DFT results

compound, system, functional, remark, result
dissociation of adsorbed Si2H6 into adsorbed SiH3SiH2 and H on O-precovered Mo(110) (8.0 O atoms per nm²), 1.12 nm² cell, harmonic transition-state theory on RPBE//rev-vdW-DF2, "the layer rearranges into a higher form than its reference, and a lower one may exist; an adsorbate has partly split", "log₁₀(k_−1/s⁻¹), reverse step, per site with θ = 1 for each reacting adsorbate, T = 300 °C 10.1"
V_Si near the interface of SiO2 on the polar faces of 4H-SiC, "1.3 Å into the 4H-SiC from interface 2, the C face, (000-1), of 4H-SiC against SiO2, at a site bonded to 4 C", TASK, one site in one model; shallow levels aren't counted; the defect moves or rebonds away from this site, "equilibrium defect charge at EF − EV = 0, referenced to the 4H-SiC valence band 2 e; q at EF = E_CBM (4H-SiC) -1 e"
"Ru(0001), with a quarter layer of O in hcp hollows (2×2)", "C atom (in CH3Ga; bonded to 3 H and Ga) of reacted GaMe3 (split into CH3Ga (on Ru) and 2 × CH3 (on Ru)), coverage 0.99 per nm²", PBEsol ΔSCF on r2SCAN+rVV10 geometries, "its lab check passed, but had no case like this; other products may be lower", "C 1s BE (vs. EF, one-point calibration to experiment) 283.76 eV"
the reaction Rh(C2H4)2Cp(g) + 49/4 O2(g) → Rh(s) + 9 CO2(g) + 13/2 H2O(g), -, CCSD(T) with measured sublimation enthalpies, -, ΔrH(298 K) -55.68 eV